Simulation summary

With Stillinger-Weber (force field), we obtain for CdHgZn2Se4 [I-4, tetragonal] a wavenumber of the lowest-lying optical phonon at the Brillouin zone centre (negative if imaginary) of 87.21 cm⁻¹. With MACE-MPA-0+D3(BJ) (machine-learned potential), we obtain for Hf2ZrSSe5 [Cm, monoclinic] (-2% biaxial strain in the (001) plane) a wavenumber of the lowest-lying optical phonon at the Brillouin zone centre (negative if imaginary) of 53.49 cm⁻¹.